According to RPBE, tungsten solute at the Σ3[1-10](111) symmetrical tilt grain boundary in body-centered cubic molybdenum (one impurity atom per 0.69 nm²) (remark: the same calculation in r2SCAN missed its lab check) has a segregation energy from a substitutional site in bulk Mo (negative if bound) (most stable site) of 0.00 eV.

At the DFT-r2SCAN level, F at the coincidence interface of Mo(110) with β-Si3N4(0001) (one solute atom per 1.05 nm², matched at 15:2 surface cells, rotated by 19.5°, Si3N4 strained by 3.6% and 1.5%) (remark: not checked against measurements; an idealized interface, with no sites tried inside the Si3N4; a lower, rearranged form isn't counted) shows a segregation energy from a substitutional site in bulk Mo (negative if bound) (most stable site) of -4.49 eV.

At the RPBE level, F at the coincidence interface of Mo(110) with N-terminated TiN(111) (one solute atom per 0.98 nm², matched at 14:13 surface cells, rotated by 0.8°, TiN strained by 0.2% and -2.7%) (remark: not checked against measurements; an idealized interface, with no sites tried inside the TiN) shows a segregation energy from a substitutional site in bulk Mo (negative if bound) (most stable site) of -2.31 eV.

At the DFT-r2SCAN level, Al at the coincidence interface of Mo(110) with Ru(0001) (substituting for Mo 1.2 Å from the interface plane, one solute atom per 1.05 nm², matched at 15:16 surface cells, rotated by 24.7°, Ru strained by 3% and 0.9%) (remark: not checked against measurements; an idealized interface, with no sites tried inside the Ru) shows a segregation energy from a substitutional site in bulk Mo (negative if bound) of -0.25 eV.

According to RPBE, S at the coincidence interface of Mo(110) with Si-terminated 3C-SiC(111) (one solute atom per 0.84 nm², matched at 6:5 surface cells, rotated by 19.5°, SiC strained by 2.3% and 0.2%) (remark: not checked against measurements; an idealized interface, with no sites tried inside the SiC) has a segregation energy from a substitutional site in bulk Mo (negative if bound) (most stable site) of -1.78 eV.

At the DFT-r2SCAN level, Re at the coincidence interface of Mo(110) with Ta-terminated WC-type TaN(0001) (substituting on the most compressed Mo site, one solute atom per 1.05 nm², matched at 15:14 surface cells, rotated by 0.4°, TaN strained by 1.4% and -0.7%) (remark: not checked against measurements; an idealized interface, with no sites tried inside the TaN) shows a segregation energy from a substitutional site in bulk Mo (negative if bound) of -0.05 eV.

At the DFT-r2SCAN level, P at the Mo/α-Al2O3 coincidence phase boundary, (110) plane of Mo against the Al-terminated (0001) plane of α-Al2O3 (Mo-site substitutional solute 1.6 Å off the interface plane, 1 solute per 0.77 nm², 11:4 surface-cell ratio, 7.1° in-plane rotation, Al2O3 under 2.4% and -3.9% strain) (remark: not checked against measurements; an idealized interface, with no sites tried inside the Al2O3; the cell's two interfaces act on each other across the thin layer) shows a segregation energy from a substitutional site in bulk Mo (negative if bound) of -1.19 eV.

According to DFT-r2SCAN, F at the coincidence interface of Mo(110) with N-terminated wurtzite AlN(000-1) (one solute atom per 0.84 nm², matched at 6:5 surface cells, rotated by 19.5°, AlN strained by 1.4% and -0.6%) (remark: not checked against measurements; an idealized interface, with no sites tried inside the AlN) has a segregation energy from a substitutional site in bulk Mo (negative if bound) (most stable site) of -3.36 eV.

At the DFT-PBEsol level, rhenium at the coincidence-lattice interface of molybdenum (110) with the oxygen-terminated (0001) face of α-quartz SiO2 (A = 1.19 nm² per solute, coincidence lattice of 17:6 surface meshes, azimuthal rotation 4.7°, SiO2 strained by -0.9% and -4.3%) (remark: not checked against measurements; an idealized interface, with no sites tried inside the SiO2; the partner has distorted) shows a segregation energy from a substitutional site in bulk Mo (negative if bound) (most stable site) of -0.14 eV.